With ωB97X-D3(BJ), we obtain for gaseous Hf(tBu)Cl3⁻ (doublet, anion of: (tert-butyl)trichlorohafnium) a distance from the hafnium centre to a ligand carbon atom of 2.276 Å, a distance from the hafnium centre to a ligand chlorine atom of 2.433 Å, a smallest ∠(C–Hf–Cl) of 94 degrees, a widest C–Hf–Cl angle of 132 degrees, a minimum Cl-Hf-Cl angle of 100 degrees and a largest chlorine–hafnium–chlorine bond angle of 143 degrees.
With ωB97X-D3(BJ), we obtain for the transition state of the gas-phase reaction HfCp2Cl2 + B(OH)(OSiH3)2 → Hf(OB(OSiH3)2)CpCl2 + CpH (singlet path; second reactant: a molecular model of boron's hydroxyl; surface modeled: silica) a d(Hf–C) of the breaking bond of 2.55 Å, a Mayer bond order of the breaking Hf–C bond of 0.75, a d(H–O) of the breaking bond of 1.27 Å, a Mayer bond order of the breaking H–O bond of 0.30, a r_Hf–O (forming bond) of 2.11 Å and a MBO(Hf···O) for the bond being formed of 0.57.
With ωB97X-D3(BJ), we obtain for the transition state of the gas-phase reaction Hf(CH3O)(MeCp)2(CH3) + cyclo[NHSiH2NHSiH2] → Hf(NHSiH2NHSiH2CH3)(CH3O)(MeCp)2 (singlet path; second reactant: a molecular model of a silazane ring of two Si; surface modeled: silicon nitride) a d(Hf–C) of the breaking bond of 2.46 Å, a Mayer bond order of the breaking Hf–C bond of 0.60, a d(Si–N) of the breaking bond of 1.82 Å, a Mayer bond order of the breaking Si–N bond of 0.80, a r_Hf–N (forming bond) of 2.40 Å and a MBO(Hf···N) for the bond being formed of 0.37.
With ωB97X-D3(BJ), we obtain for the transition state of the gas-phase reaction Hf(CH3)2Cp2 + cyclo[NHSiH2NHSiH2] → Hf(NHSiH2NHSiH2(cyclo[CHCHCHCHCH]))(CH3)2Cp (singlet path; second reactant: a molecular model of a silazane ring of two Si; surface modeled: silicon nitride) (remark: another of the model's groups binds in the highest saddle, which may lie too low) a d(Hf–C) of the breaking bond of 2.71 Å, a Mayer bond order of the breaking Hf–C bond of 0.49, a d(Si–N) of the breaking bond of 1.87 Å, a Mayer bond order of the breaking Si–N bond of 0.76, a r_Hf–N (forming bond) of 2.24 Å and a MBO(Hf···N) for the bond being formed of 0.53.